WC run on HfSi4Ti2W [Pm, #6] (remark: doubtful: it includes the strain energy of another functional's geometry) finished: formation enthalpy = -0.61 eV/atom